| Crystal | System | Theory | Remark | Result |
|---|---|---|---|---|
| clean Cu(111) surface | one impact of a neutral 25 eV Ar atom, incident along the normal, aimed at a point 0.1 Å from the middle of the widest gap between the top atoms, on a line that passes 1.36 Å from Cu at the top and 1.47 Å from Cu at the top, slab at 0 K, at the moment of the greatest force on the projectile | r2SCAN molecular dynamics | one trajectory, not a mean | force F exerted on the projectile 24.1 eV/Å; separation between the projectile and its nearest Cu neighbour 1.64 Å; projectile depth below the topmost host atom (negative if above) -0.76 Å; kinetic energy (KE) of the impinging particle 9.92 eV |
| clean Pt(111) surface | one impact of a neutral 6.8 eV Xe atom, 30° off-normal incidence, aimed along a line 1.34 Å from one top-layer Pt atom and 1.09 Å from another, substrate temperature 0 K, at the instant of maximum force on the projectile | r2SCAN molecular dynamics | one trajectory, not a mean | force F exerted on the projectile 13.4 eV/Å; separation between the projectile and its nearest Pt neighbour 2.13 Å; projectile depth below the topmost host atom (negative if above) -1.97 Å; kinetic energy (KE) of the impinging particle 2.89 eV |
| bare Si(100) p(2x2) slab with tilted dimers | one impact of a neutral 25 eV H atom, incident perpendicular to a 0 K slab, targeted 0.1 Å from the uppermost Si atom, undeflected path passing 0.10 Å from a top Si atom and 1.82 Å from one 1.4 Å below the top, at the instant of peak force on the projectile | r2SCAN molecular dynamics | the pseudopotentials make the closest collision's repulsion too low; one trajectory, not a mean | force F exerted on the projectile 119.6 eV/Å; separation between the projectile and its nearest Si neighbour 0.65 Å; projectile depth below the topmost host atom (negative if above) -0.63 Å; kinetic energy (KE) of the impinging particle 0.74 eV |
| graphite(0001) | one impact of a neutral 5 eV Ar atom, incident at 45° from the normal, on a line that passes 2.00 Å from C at the top and 1.01 Å from C at the top, slab at 0 K, at the moment of the greatest force on the projectile | r2SCAN molecular dynamics | one trajectory, not a mean | force F exerted on the projectile 5.7 eV/Å; separation between the projectile and its nearest C neighbour 2.43 Å; projectile depth below the topmost host atom (negative if above) -2.03 Å |
| amorphous SiO2 with free OH at a surface density of 1.4 groups/nm² | one impact of a neutral 5 eV H atom, incident along the normal, aimed at a point 0.1 Å from the highest Si atom, on a line that passes 1.28 Å from O at the top and 1.96 Å from H 0.1 Å above the top, slab at 0 K, at the moment of the greatest force on the projectile | r2SCAN molecular dynamics | one trajectory, not a mean; a learned potential made the glass | force F exerted on the projectile 16.8 eV/Å; separation between the projectile and its nearest Si neighbour 1.13 Å; projectile depth below the topmost host atom (negative if above) -0.14 Å; kinetic energy (KE) of the impinging particle 0.42 eV |
| clean W(110) surface | one impact of a neutral 5 eV H atom, incident perpendicular to a 0 K slab, targeted 0.1 Å from the uppermost W atom, undeflected path passing 0.10 Å from a top W atom and 1.48 Å from one 2.1 Å below the top, at the instant of peak force on the projectile | r2SCAN molecular dynamics | one trajectory, not a mean; leaves out the loss to the electrons, which may be larger | force F exerted on the projectile 35.8 eV/Å; separation between the projectile and its nearest W neighbour 1.09 Å; projectile depth below the topmost host atom (negative if above) -1.09 Å; kinetic energy (KE) of the impinging particle 0.04 eV |